Computed values

Compound & Case & Functional & Remark & Cl-Hf distance in the product between the atoms that were meant to bond [Å] & Bond length of the newly formed C–O bond in the product state [Å] \\
\hline
adsorbate-free m-HfO$_{2}$($\bar{1}$11) & ligand transfer O* + CCl4 → O-CCl3* + Cl*, which hands Cl to a top Hf atom (originally bonded to 6 O), 1.31 nm² cell & r²SCAN+rVV10 & the ligand ends on another atom & 3.32 & 1.28 \\